First-principles data

Ca2Al4SeS7 [Pm, monoclinic] by LDA (remark: doubtful: it includes the strain energy of another functional's geometry) → enthalpy of mixing ΔH_mix from the Cccm end members CaAl2Se4 and CaAl2S4 4.956 meV atom⁻¹